Computed values

crystal  system  theory  remark  spectral width of the emission at T = 0 K (e⁻ capture, initial q = +3) [eV]
monoclinic hafnium oxide  substitutional Re impurity at the Hf site, net spin moment: 0 μB for charge +3, 1 μB for charge +2  HSE06  such values missed their lab check  0.52